Simulation summary

a-InGaZnO4 obtained at a quenching rate of 270 K ps⁻¹, In atom (with a share of the trapped electrons; neighbours O at 2.04, 2.14, 2.32 and 2.46 Å; nearest metal In at 2.84 Å; 3.39 Å from the defect) at interstitial H (charge -1; as a hydroxyl; nearest metals Ga at 2.3 Å, Ga at 2.3 Å, Zn at 2.4 Å, Zn at 2.5 Å and In at 3.2 Å) by LAK on r2SCAN geometries (remark: such values missed their lab check, which had only other elements; a learned potential made the glass; metals trap two of the electrons, and in HSE06 such forms are almost never as stable as charge +1; includes a lasting rearrangement of the glass) => ¹¹⁵In NMR quadrupolar coupling parameter C_Q -344 MHz, EFG asymmetry parameter η 0.78